Simulation summary

beta-Si3N4, Hf at the Si position neighboring an O interstitial by hybrid DFT (HSE06) → association energy (energy cost of separating the pair) for Fermi energy at the valence band edge 0.94 eV, association energy (energy cost of separating the pair) for neutral defects 1.01 eV
beta-Ga2O3 [C2/m], Mg on Ga's site next to Mg on Ga's site by PBE0 → association energy (energy cost of separating the pair) for Mg_Ga^{0} + Mg_Ga^{1+} ⇌ (Mg_Ga–Mg_Ga)^{1+} 0.07 eV, association energy (energy cost of separating the pair) for Mg_Ga^{0} + Mg_Ga^{0} ⇌ (Mg_Ga–Mg_Ga)^{0} -0.03 eV, association energy (energy cost of separating the pair) for Mg_Ga^{1-} + Mg_Ga^{0} ⇌ (Mg_Ga–Mg_Ga)^{1-} -0.11 eV, association energy (energy cost of separating the pair) for Mg_Ga^{1-} + Mg_Ga^{1-} ⇌ (Mg_Ga–Mg_Ga)^{2-} -0.46 eV